r2SCAN+rVV10 run on amorphous SiO2 (low density), one CH4 molecule, at the transition state in the bottleneck of one simulation cell, within a ring of 10 Si and 10 O, centered 2.07 Å from the nearest atom of the unperturbed glass, shortest contact H···O 2.31 Å (remark: the glass is a bond-switching model) finished: rigid-host harmonic ω_max of the guest = 3230 cm-1, 2nd highest harmonic frequency of the guest (host atoms fixed) = 3170 cm-1, harmonic wavenumber ν̃ of the 3rd highest guest mode in a rigid glass matrix = 3150 cm-1, guest harm. vib. freq. (4th highest, glass fixed) = 3040 cm-1, guest harm. vib. freq. (5th highest, glass fixed) = 1570 cm-1, guest harm. vib. freq. (6th highest, glass fixed) = 1550 cm-1
r2SCAN+rVV10 run on porous organosilicate glass (SiCOH) with two methyl groups to three Si (modelled as Si27C18O45H54), one NH3 molecule, at one cell's lowest site, centred 2.56 Å from the nearest atom of the undisturbed glass, closest contact H to O 2.30 Å, at rest (remark: the glass is a bond-switching model) finished: guest harm. vib. freq. (7th highest, glass fixed) = 290 cm-1, guest harm. vib. freq. (8th highest, glass fixed) = 200 cm-1, guest harm. vib. freq. (9th highest, glass fixed) = 140 cm-1, guest harm. vib. freq. (10th highest, glass fixed) = 90 cm-1